Simulation summary

We ran PBEsol on monoclinic yttrium silver telluride YAgTe2 (P2/m) (remark: doubtful) and found that its static permittivity is 19.8.

When monoclinic MgZn4Se3Te2 (Cm) (ε_biax = -2% in the (001) plane) is calculated with PBEsol (remark: doubtful), the static permittivity is 10.1.

We ran r2SCAN on rhombohedral Sn3PO4F3 (R3) and found that its static permittivity is 16.0.

When rhombohedral MgCN2 (R-3m) (shear strain of +1.5% between the [11-20] and [1-100] directions) is calculated with r2SCAN, the static permittivity is 8.1.

We ran PBEsol on trigonal CsNaSeF6 (P312) (ε_biax = +1% in the (0001) plane) and found that its static permittivity is 8.4.

We ran PBEsol on trigonal Ba2TeCl2 (P-3m1) and found that its static permittivity is 9.1.

When monoclinic Zn4AsPN6 (Cm) is calculated with PBEsol, the static permittivity is 11.1.

We ran PBEsol on tetragonal barium cadmium tungsten oxide Ba2CdWO6 (I4/m) and found that its static permittivity is 29.2.

When CsHBrI (Pm) is calculated with LDA, the static permittivity is 7.0.

When MgCd4S2Se3 (Imm2) (-1.5% biaxial strain in the (001) plane) is calculated with PBEsol (remark: doubtful), the static permittivity is 9.8.

When cubic Mg4SnGeO8 (F-43m) is calculated with PBEsol, the static permittivity is 9.4.

We ran PBEsol on monoclinic In2Al2S2TeSe (Pm) and found that its static permittivity is 18.1.

We ran PBEsol on rhombohedral CsBaSrO6I (R3) and found that its static permittivity is 12.3.

We ran r2SCAN on Rb2Zn2OSe2 (C2/m) (+2% uniaxial strain along [100], other dimensions held) and found that its static permittivity is 9.6.

We ran r2SCAN on La7GaO12 (P1) and found that its static permittivity is 26.1.

When Rb2Se (Fdd2) (on the lattice of Cs2Se) is calculated with r2SCAN, the static permittivity is 11.0.